aqueous half-reaction [MoOF5(OH)]²⁻ + e⁻ ⇌ [MoOF5(OH)]³⁻ by r2SCAN-D4/SMD//B3LYP-D4 with no outer waters and a literature proton hydration energy (remark: the same calculation in ωB97M-V/SMD missed its lab check; the method's mean absolute error on like measurements is 0.26 V) → standard reduction potential E° versus the standard hydrogen electrode -1.49 V
aqueous half-reaction [SnCl2(OH)4]²⁻ + 2 H⁺ + 2 e⁻ ⇌ [SnCl2(OH)2]²⁻ + 2 H2O by LC-ωPBE-D3(BJ)/SMD//B3LYP-D4 with no outer waters (remark: the same calculation in ωB97M-V/SMD missed its lab check; the method's mean absolute error on like measurements is 0.44 V) → standard reduction potential E° versus the standard hydrogen electrode 0.06 V
aqueous half-reaction [Ge(OH)4] + 2 H⁺ + 2 e⁻ ⇌ [Ge(OH)2(H2O)] + H2O by ωB97M-V/C-PCM//B3LYP-D4 with no outer waters (remark: the same calculation in ωB97M-V/SMD missed its lab check) → standard reduction potential E° versus the standard hydrogen electrode -0.29 V
the aqueous half-reaction [Ru(C2H4NO2)(H2O)4]²⁺ + e⁻ ⇌ [Ru(C2H4NO2)(H2O)4]⁺, ligand, in any protonation state: glycinate by r2SCAN-D4/SMD//B3LYP-D4 with no outer waters and a literature proton hydration energy (remark: the same calculation in ωB97M-V/SMD missed its lab check; the method's mean absolute error on like measurements is 0.26 V) → standard reduction potential E° versus the standard hydrogen electrode -0.07 V